Within r²SCAN, Au2CuSbS4 (space group I-42m) (remark: without LO-TO splitting) is found to have a highest zone-center phonon of 285 cm⁻¹.

Hg4SSeTe2 (space group P-42m) was studied in PET-MAD-S 1.6 (machine-learned potential), where its formation energy equals -0.2 eV per atom.

Y₄BiAsO₄ (space group Cmmm) was studied in HSE06, where its transverse speed of sound in a polycrystal equals 2.402 km/s and its elastic Debye temperature equals 298.8 K.

Within HSE06, MnP-type PtGe (biaxial ε∥ = +3%, (001) plane) is found to have a lowest optical phonon at the zone centre (negative if imaginary) of 24.40 cm⁻¹.

RuPt (space group P4/mmm) (+4.5% shear strain between [100] and [001]) was studied in GAM, where its lowest optical phonon at the zone centre (negative if imaginary) equals 157.8 cm⁻¹.

Ba₂Ag₂In (space group Immm) was studied in PET-MAD-S 1.6 (machine-learned potential), where its lowest optical phonon at the zone centre (negative if imaginary) equals 56.78 cm⁻¹.

Within r2SCAN+D3(BJ), Ta₄NbW (space group C2/m) (biaxial ε∥ = +0.8%, (010) plane) is found to have a density of states within about 0.2 eV of the Fermi level of 1.096 states/eV per atom, an energy relative to the unstrained cell of 2.180 meV/atom and a mean in-plane stress, positive in tension of 2.481 GPa.

Within PBEsol+SOC, PtZn₂ (space group P3̄m1) is found to have a density of states within about 0.2 eV of the Fermi level of 0.420 states/eV per atom.